Calculations on tetragonal GaBa$_{2}$SbO$_{6}$ in P4/mmm with PBE yield a calculated band gap of 0.0 eV.
Calculations on rhombohedral TiVCN in R3m (-1.2% uniaxial strain parallel to [0001]) with PBE yield a calculated band gap of 0.0 eV.